Simulation summary

Formula & Space group & System & Method & Remark & Specific surface energy [J m⁻²] \\
\hline
Li₂Mg₄CoAu & R3̄m & (112̄0) facet, 6.8 Å film & WC & doubtful: it includes the strain energy of another functional's geometry & 1.2 \\